formula	system	theory	remark	result
SiO$_{2}$/4H-SiC (polar faces, model 3)	C atom (bonded to 4 Si at 1.82 to 1.87 Å; 2.6 Å from the defect's centre; 1.5 Å into the 4H-SiC from the interface at the Si face (0001) of 4H-SiC) at a C dangling bond (backed by three Si, a C adatom on the hollow site) (charge 0; spin moment 1 μB; 0.4 Å into the amorphous SiO2 from the interface at the Si face (0001) of 4H-SiC) in a stack	HSE06 ΔSCF	atoms' shifts narrowly missed their lab check; one small model of the interface; the mean of any spin-split line	C 1s core-level shift relative to the same atom in the defect-free structure 0.05 eV
a-Al$_{2}$O$_{3}$ with a surface OH coverage of 7.2 per nm²	reaction O-H* + PH3 → O-PH2* + H2, 1.11 nm² cell, gas at 10 Pa	transition-state theory on r2SCAN+rVV10	not checked against measurements; one patch of a glass that a learned potential made; other bonds change too; the slab has a lower form	log10 of the prefactor of desorption of the gaseous product in s⁻¹ at 250 °C 12.6; common logarithm of k$_{des}$ in s⁻¹ for the volatile product at 250 °C 12.8
aqueous Ti(OH)$_{3}$-OTi(OH)$_{3}$ + OH⁻ reaction (Ti–O cleavage, TiO$_{2}$ cluster model)	3 further explicit waters, etchant at 1 mol/L, hydrolysis	B3LYP-D4/C-PCM	this method missed its lab check; the metal has fewer neighbors than in many solids, so may react far more easily than its film; the metal may hold too few waters; ωB97M-V's barriers on metals are below measured ones; forms with a further bridge, which can be much lower, were left out	free energy rise between the two structures that determine the ωB97M-V barrier (25 °C) 44.7 kJ/mol
cyclo[CH(SiCl3)CHCHCHCH] adsorbed on Ru/Si-terminated CsCl-type RuSi(110)	-	detailed balance with unit sticking on rev-vdW-DF2	this method missed its lab check on binding energies	log10 of the desorption rate constant in s⁻¹ at 200 °C 4.4; log10 of the desorption rate constant in s⁻¹ at 300 °C 6.9; log10 of the desorption rate constant in s⁻¹ at 400 °C 8.7
gas-phase dissociation GeMe2(OH)2 → GeMe2(OH) + OH	-	ωB97M-V//ωB97X-D3(BJ)	not checked against measurements	bond dissociation energy (BDE) at 0 K 4.58 eV
gas-phase reaction YH3 + NH3 → YH2(NH2) + H2	-	ωB97M-V//PBE0-D3(BJ)	not checked against measurements; the reactants first form a complex; the barrier from the reactants' complex may be much higher	ΔH‡ (298 K), one step, relative to separated reactants -72.4 kJ/mol; one-step free-energy barrier at T = 298 K and p = 1 bar, measured from the isolated reactants -31 kJ/mol; one-step free-energy barrier at T = 500 K and p = 1 bar, measured from the isolated reactants -2 kJ/mol; one-step free-energy barrier at T = 700 K and p = 1 bar, measured from the isolated reactants 25 kJ/mol
gaseous tetrakis(diethylamido)titanium (Ti(NEt2)4)	C atom (bonded to 2 H, N and C; one of 8 alike), isolated molecule	HSE06 ΔSCF on r2SCAN+rVV10 geometries	-	C 1s BE (vs. E$_{vac}$, one-point calibration to experiment) 290.69 eV; ΔBE(C 1s) vs. gas-phase CH$_{4}$ (reference C bonded to 4 H) -0.15 eV
a 5-atom Al cluster on graphene	lowest form found, unreacted with the surface	r2SCAN+rVV10	this method missed its lab check; a larger cell may hold a lower, longer shape	−E$_{form}$ per atom of the adsorbed cluster, relative to isolated adatoms (positive = stable) 0.97 eV; E_(N−1) + E$_{1}$ − E$_{N}$ (adsorbed clusters and isolated adatom) 1.90 eV; energy per metal atom referenced to the bulk phase of the metal 1.76 eV; cohesive energy per atom of the adsorbed cluster, including its bonding to the surface, vs. free atoms (positive = bound) 1.98 eV; fragmentation energy into adsorbed clusters of 3 and 2 atoms 3.08 eV
Al(CH3)3 adsorbed on Al-terminated RuAl(100) precovered with 1.2 (EtCp) per nm²	1.61 nm² cell	rev-vdW-DF2	this method missed its lab check on clean surfaces; the search may have missed a lower arrangement of the layer	adsorption energy (negative values indicate binding) -1.45 eV
aqueous cleavage of the Si-N bond of Si(NH2)3-N(SiH3)2 (a cluster model of silicon nitride) by acetic acid	3 further explicit waters, etchant at 1 mol/L, associative path	LC-ωPBE-D3(BJ)/SMD//B3LYP-D4	this method missed its lab check; probably overstates the barrier, as another protonated group would leave first; ωB97M-V's Si-N barriers are far below those from measured etch rates	ΔG‡(25 °C, largest rise from reactants or any earlier minimum) 112.2 kJ/mol; log10(k$_{Eyring}$/s⁻¹) per bond at 25 °C with 1 mol/L etchant -6.9
Si$_{2}$H$_{6}$* + F* → SiH$_{3}$SiH$_{2}$* + HF* on Ir(111) predosed to 7.8 F per nm²	1.03 nm² cell	harmonic transition-state theory on RPBE//rev-vdW-DF2	an adsorbed state may be short-lived; only a state on top of the layer, and a chemisorbed one may have been missed; it may split as it lands; only an estimate, as no saddle converged; may be too fast, as any rise to the separated fragments isn't counted; a reactant or product has no intact minimum	log10 k$_{fwd}$ (s⁻¹ per site, unit coverages) at 200 °C 11.3; log10 k$_{fwd}$ (s⁻¹ per site, unit coverages) at 300 °C 11.3; log10 k$_{fwd}$ (s⁻¹ per site, unit coverages) at 400 °C 11.3
H + Ag system (two neutral atoms in free space)	lowest electronic state found, relative to the separate atoms	scalar-relativistic r2SCAN	not checked against measurements	interaction energy at a separation of 0.25 Å 616.0 eV; interaction energy at a separation of 0.3 Å 420.4 eV; interaction energy at a separation of 0.35 Å 292.7 eV; interaction energy at a separation of 0.4 Å 206.1 eV; interaction energy at a separation of 0.45 Å 146.7 eV; interaction energy at a separation of 0.5 Å 105.6 eV
TiN(111), with a full layer of O in the places of the next N, after adsorbing 12.9 F per nm²	reaction 1/2 F2(g) → F(surface), 0.93 nm² cell	r2SCAN+rVV10	not checked against measurements; a rebuilt layer, which a real surface needn't reach	coverage-averaged reaction energy, 0 → this coverage -3.69 eV; coverage-averaged reaction energy, 9.7 nm⁻² → this coverage -3.44 eV
amorphous InGaZnO4 of low density (4.75 g/cm³)	O atom (bonded to 1 In and 2 Ga; 3.25 Å from the defect) at interstitial H (charge +1; as a hydroxyl; nearest metals Ga at 2.5 Å, Ga at 2.7 Å, In at 2.8 Å, Ga at 3.3 Å and Ga at 3.9 Å)	DFT (r2SCAN)	such values missed their lab check; a learned potential made the glass; includes a lasting rearrangement of the glass	¹⁷O C_Q 4.85 MHz; electric field gradient asymmetry parameter 0.11
3L-MoSe$_{2}$ with the stacking sequence AbA CaC AcA	sites lettered from the bottom, anions in capitals	HSE06 on r2SCAN+rVV10 geometries	not checked against measurements	VBM at Γ relative to the vacuum level above -5.473 eV; layer-resolved VBM weight (layer 1, numbered bottom to top) 25 %; layer-resolved VBM weight (layer 2, numbered bottom to top) 58 %; layer-resolved VBM weight (layer 3, numbered bottom to top) 17 %; CBM at 0.56 of Γ→K vs. vacuum (top surface) -3.861 eV; contribution of layer 1 from the bottom to the conduction band minimum 17 %
C-type yttrium oxide	Zn$_{i}$ center	r2SCAN with HSE06 band edges	a lower state may be missing; the guest may have taken a host atom's site; a charge may not be stable; the host's gap may be too narrow	(1-/2-) defect level above the top of the valence band 4.99 eV; (1-/2-) defect level below the bottom of the conduction band 0.67 eV